Simulation summary

[DFT (r2SCAN)] amorphous In-Zn oxide (In:Zn = 1:1), O atom (bonded to 2 In and 2 Zn; 3.27 Å from the defect) at an O vacancy holding one H (charge +1; as H on metal; the missing O was bonded to 1 In and 2 Zn; nearest metals Zn at 1.7 Å, Zn at 1.9 Å, In at 2.2 Å, Zn at 3.3 Å and Zn at 3.5 Å) (remark: such values missed their lab check; a learned potential made the glass): C_Q(¹⁷O) = -1.68 MHz, electric field gradient asymmetry parameter = 0.82
[PBE0-D3(BJ)/SMD//B3LYP-D4 with no outer waters] aqueous conversion of [V(C2H4O2)(OH)(H2O)4]²⁺ (octahedral, triplet, ligand bound by 1 carboxyl O, protonated at carboxyl O) to [V(C2H3O2)(H2O)5]²⁺ (capped trigonal prismatic, triplet, ligand bound by 2 carboxyl O), balanced by liquid water; ligand, in any protonation state: acetate (remark: not checked against measurements): standard Gibbs energy difference (products − reactants) at 25 °C = 13.5 kJ mol⁻¹
[transition-state theory on HSE06-D3(BJ)//r2SCAN+rVV10] α-cristobalite SiO2(101) with 4.9 single silanols per nm², reaction O-H* + BH3 → O-BH2* + H2 (first ligand exchange), 1.63 nm² cell (remark: r2SCAN+rVV10 missed its lab check on barriers): log10 of the reaction rate per free site (s⁻¹) from the gas phase at 1 Torr and 200 °C = 0.9, log10 of the reaction rate per free site (s⁻¹) from the gas phase at 1 Torr and 300 °C = 0.9, log10 of the reaction rate per free site (s⁻¹) from the gas phase at 1 Torr and 400 °C = 0.9, log10 of the rate constant (s⁻¹) for reaction from the adsorbed state at 100 °C = 0.3, log10 of the rate constant (s⁻¹) for reaction from the adsorbed state at 200 °C = 2.7, log10 of the rate constant (s⁻¹) for reaction from the adsorbed state at 300 °C = 4.3
[r2SCAN+rVV10] one C atom on free-standing pristine monolayer 1H-MoS2 (remark: r2SCAN+rVV10 missed the one such barrier measured; bonds of the sheet break open; a trap on the path costs more to leave; only between two bound sites, not for getting free): sheet-crossing barrier E_b referenced to the landing site = 0.64 eV
[r2SCAN ΔSCF] amorphous In-Ga-Zn oxide (In:Ga:Zn = 1:2:1), hydroxyl's O at interstitial H (charge +1) (remark: a learned potential made the glass; without the cell's charged background, about 0.2 eV higher per unit of positive charge; some sites include a lasting rearrangement of the glass): mean O 1s binding-energy shift of the 5 sites coordinated by 1 In and 1 Ga, referenced to the mean for O in the defect-free film = 1.41 eV, ΔE_B(O 1s) relative to the O average in the defect-free film (mean of the 3 sites coordinated to 1 In, 1 Ga and 1 Zn) = 1.69 eV
[transition-state theory on r2SCAN+rVV10] amorphous Ta2O5, reaction Ta-O + H2S → Ta-SH + H-O of one molecule with one Ta-O bond, at one 1.84 Å bond picked for a low transition state, with the attacked Ta bonded to 6 O, and the leaving O to 2 Ta at an angle of 141° to the bond (remark: not checked against measurements; a learned potential made the glass; other bonds change too; the search is unsure in glasses with a metal; the attacked bond doesn't fully break; a higher saddle may lie on the way; no tunnelling or back reaction): log10 per-bond rate (s⁻¹, equilibrated with 1 bar of gas, 400 °C) = -2.2, log10 per-bond rate (s⁻¹, equilibrated with 1 bar of gas, 900 °C) = 0.7
[DFT (r2SCAN)] hexagonal GaN, complex formed by a hydrogen interstitial defect and a substitutional sulfur impurity at the nitrogen site, total spin moment of 1 μB in the +1 charge state and 0 μB in the 0 charge state, with a metastable structure in the +1 charge state (remark: one charge is never the lowest (negative U); the pair isn't bound at some charges; such barriers missed their lab check, and real ones can be far lower): classical electron-capture energy barrier from the crossing of the configuration-coordinate curves, initial charge +1 = 0.10 eV, non-radiative electron-capture barrier by Marcus theory, starting from charge state +1 = 0.20 eV, non-radiative hole-capture barrier by Marcus theory, starting from charge state 0 = 0.00 eV
[ωB97M-V/SMD//B3LYP-D4] the aqueous cleavage of the Si-N bond of Si(OPO(OH)2)(OH)2-NHSiH3 (a cluster model of nitride in phosphoric acid) by water (helped by NH3), 3 further explicit waters, etchant at 1 mol/L, associative path (remark: this method missed its lab check; ωB97M-V's Si-N barriers are far below those from measured etch rates): activation free energy at 25 °C (largest rise from the reactants or any earlier minimum) = 53.1 kJ mol⁻¹, common logarithm of the transition-state theory (TST) rate per bond per second in 1 molar etchant at 25 °C = 3.5
[optB88-vdW on rev-vdW-DF2 geometries] bare tetragonal SrTiO3(001), TiO2-ended, ordered monolayer of the alcohol C8H18O (R-OH → RO* + H*, R = octyl, H* on a surface anion), 3.3 molecules per square nanometre, with 1 in the computational cell (remark: not checked against measurements): SAM formation energy per molecule vs the unfunctionalized surface and gas-phase precursor (negative if exothermic) = -2.35 eV
[RPBE//rev-vdW-DF2] adsorbed SiH3N(CH3)2 on a NiSi(111) surface terminated by nickel and silicon and already carrying 1.9 acetylacetonate ligands per square nanometer, 1.54 nm² cell, acac: acetylacetonate (remark: the same calculation in rev-vdW-DF2 missed its lab check on clean surfaces; an adsorbed state may be short-lived; it may split as it lands; the clean surface's cell may differ in width; it binds differently on the clean surface): adsorption energy relative to that on the clean surface (positive = destabilized) = 0.54 eV
[DFT (r2SCAN)] cubic Al1 As1 in F-43m, #216, under [111] uniaxial compressive stress: lateral strain normal to both the load axis and [1-10] at 12% axial compression = 2.9 %, lateral strain normal to both the load axis and [1-10] at 14% axial compression = 3.4 %, lateral strain normal to both the load axis and [1-10] at 16% axial compression = 4.0 %, lateral strain normal to both the load axis and [1-10] at 18% axial compression = 4.6 %
[hybrid DFT (HSE06)] cubic Ca1 F2 in Fm-3m, #225, complex formed by a fluorine-site vacancy and a substitutional yttrium impurity at the calcium site, lowest-energy configuration for each charge state (remark: not checked against measurements): minimum principal component of the elastic dipole tensor for q = 0 (positive = expansive) = 1.2 eV, middle principal value of the elastic dipole tensor P_ij at q = 0 (positive = expands the crystal) = 1.2 eV, elastic dipole tensor, max. principal value (q = 0, > 0 for expansion) = 2.1 eV